Calculated properties

HSE06 ΔSCF on r2SCAN+rVV10 geometries run on fluorinated bixbyite-type Y2O3(111) with 3.1 F atoms/nm² in bridge sites, surface Y atom (bonded to 5 O, and to 2 O of the adsorbate; 1.4 Å below the adsorbate-free surface's top heavy atom) beside reacted hexafluoroacetylacetone (enol) (split into C5HF6O2 (on Y) and H (on O)), surface coverage 0.52 nm⁻² (remark: its lab check passed, but had no case like this; its calibration, in a metal, may not carry over; other products may be lower; less sure for a transition metal in a compound) finished: Y 3d5/2 binding energy (referenced to the vacuum level of the adsorbate-free surface, calibrated to one measured line) = 161.61 eV